Calculated properties

Task: estimate the DD-PBE0 on HSE06 geometries result for Cr on Zn's site in wurtzite ZnO (space group P63mc) (charge +1, spin 3/2, about Cs symmetry, nucleus: Zn with 4 O at 1.95 to 1.99 Å, 3.32 Å from the atom with the most spin, mean of 2 alike) (remark: the isotropic part lacks core polarization).
Answer: isotropic hyperfine coupling constant of ⁶⁷Zn 3.18 MHz and ⁶⁷Zn anisotropic hyperfine constant b (A∥ = a + 2b) 0.23 MHz